Simulation summary

compound, symmetry, functional, result
monoclinic YAl2InN4, "C2/m, No. 12", PBEsol, mean bond length at the Al site for 6-fold coordination 2.112 angstrom
Co3GaAlIn2, C2/m, r2SCAN, mean bond length at the Al site for 6-fold coordination 2.556 angstrom; mean bond length at the In site for 6-fold coordination 2.580 angstrom